At the r²SCAN+rVV10 level, a surface Si atom (bonded to 3 N, and to F of the adsorbate; 0.4 Å below the adsorbate-free surface's top heavy atom; one of 2 alike) beside intact adsorbed SiF4 on clean β-Si3N4(0001) surface (adsorbate coverage of 0.67 per nm²) (remark: the surface is metastable, as it has a lower form; partly dissociated, with a bond stretched by over 18%; at best metastable, as a reacted form is lower) shows a d_min(Si–N) of 1.60 Å, a longest Si–N bond length of 1.85 Å and a Si–F(ads) bond length of 1.77 Å.